Calculated properties

HSE06 run on monoclinic ZrO2 in P21/c, La on Zr's site, charge +1, spin 1, about C1 symmetry, nucleus: Zr with 7 O at 2.05 to 2.21 Å, 2.05 Å from the atom with the most spin (remark: a lower, rearranged state exists) finished: ⁹¹Zr nuclear quadrupole coupling constant (NQCC) = 13.8 MHz, nuclear quadrupole coupling asymmetry η = 0.63, integrated spin magnetization in the atom's Voronoi volume = -0.028 electrons, s-orbital spin population in the atom's PAW sphere = -0.004 electrons, PAW-sphere p spin population of the atom = -0.001 electrons, integrated d spin density inside the atomic PAW sphere = -0.022 electrons